First-principles data

1. Ca2MgSe3 (Cc, No. 9): DFT-r2SCAN ΔEf -1.82 eV/atom
2. SrPtAl3 (I4mm, No. 107): DFT-HSE06 ΔEf -0.73 eV/atom
3. ScCu2O4 (I41/a): DFT-HSE06 ΔEf -1.61 eV/atom
4. Mg2CdZnSe4 (I-42m, No. 121): DFT-r2SCAN ΔEf -1.13 eV/atom
5. LaRu (P6_3/mmc, No. 194): rSCAN ΔEf -0.26 eV/atom
6. Ca2SiO4 (P21/m): WC (remark: doubtful: it includes the strain energy of another functional's geometry) ΔEf -3.07 eV/atom; vs measured: Ca2SiO4 (phase not stated): formation enthalpy = -538 kcal/mol, or -3.333 eV/atom (298 K)
7. BaCaO2 (P63/mmc): DFT-HSE06 ΔEf -2.70 eV/atom
8. Mo3Ni2 (C2/m): optB86b-vdW (remark: doubtful: it includes the strain energy of another functional's geometry) ΔEf -0.02 eV/atom
9. Sc4Ge2Br3Cl (Cm, No. 8): DFT-r2SCAN (remark: doubtful: it includes the strain energy of another functional's geometry) ΔEf -1.65 eV/atom
10. IrB2 (Pmmn): RPA@r²SCAN ΔEf -0.04 eV/atom
11. WMoSe3Te (P3m1, No. 156): r²SCAN+rVV10 (remark: doubtful: it includes the strain energy of another functional's geometry) ΔEf -0.54 eV/atom
12. ordered Sr0.5Ca1.5Li (P4mm, No. 99): DFT-PBEsol ΔEf 0.02 eV/atom
13. MnFe2Ni3 (P2/m, No. 10): DFT (LDA) (remark: doubtful: it includes the strain energy of another functional's geometry) ΔEf 0.02 eV/atom
14. In3Al2As2Bi3 (Imm2, No. 44): r²SCAN+D3(BJ) ΔEf -0.11 eV/atom
15. La2GaSi2 (Immm, No. 71): PET-MAD-S 1.6 (machine-learned potential) ΔEf -0.70 eV/atom
16. BeHgZnTe3 (Imm2, No. 44): MACE-MPA-0 (machine-learned potential) ΔEf -0.31 eV/atom